Compound	Symmetry	Case	measured	Method	Remark	Result
Sn9Si7	P3m1	-	-	DFT (PBEsol)	-	E_f 0.18 eV per atom
Au4In3Sn2Sb	P3m1	-	-	r2SCAN meta-GGA	-	average volume per atom 23.9 Å3/atom
SrTaNO2	Ima2	-4.5% biaxial strain in the (001) plane	unstrained SrTaNO2 (perovskite, I4/mcm): band gap = 2.2 eV	CAM-B3LYP	-	computed bandgap 4.56 eV
ordered MoBr3.5Cl0.5	Cm	-	-	r2SCAN meta-GGA	doubtful: it includes the strain energy of another functional's geometry	E_f -0.83 eV per atom